Computed values

DFT-PBEsol gives CoSe (space group P63/mmc) (-2.4% uniaxial strain along [0001]) (remark: without LO-TO splitting) a top zone-centre optical mode of 285 cm⁻¹. PBE0 gives KBiTi$_{2}$O$_{6}$ (space group #123) (on the lattice of KBiHf2O6) a calculated band gap E$_{g}$ of 3.56 eV. When unstrained K0.5Bi0.5TiO3 (alloy, P4mm) is measured, the optical gap is 3.01 eV (ceramic, direct, UV-visible). DFT (LDA) gives W$_{3}$Mo$_{5}$ (space group #35) (+1.2% uniaxial strain along [100]) a density of states within about 0.2 eV of the Fermi energy of 0.617 states/eV per atom. DFT-PBE predicts that FePtSb (space group #189) (at 4 GPa) has a total magnetic moment per atom of 0.83 Bohr magnetons per atom. PET-OMat-S (machine-learned potential) predicts that Au2Mn2AsSb (space group P4mm) has a formation energy of 0.05 eV/atom. Tersoff (force field) predicts that Ge9Si (space group R3m) (+1.5% biaxial strain in the (10-10) plane) has an energy difference ΔE with respect to the unstrained lattice of 5.425 meV/atom and a direction-averaged in-plane stress σ$_{ip}$ (positive for tension) of 2.529 GPa. DFT-PBE gives CsRb$_{3}$I$_{2}$Br$_{2}$ (space group #139) (remark: without LO-TO splitting) a top zone-centre optical mode of 86 cm⁻¹. DFT (LDA) gives CoPd$_{2}$NiGe$_{4}$ (space group #6) a unit-cell parameter a of 5.503 Å, a cell parameter along the b axis of 3.398 Å, a lattice parameter c of 5.998 Å, a ρ of 9.196 g cm⁻³, an average nearest-neighbor distance of 2.371 Å and a conventional unit cell angle β of 90.15 deg.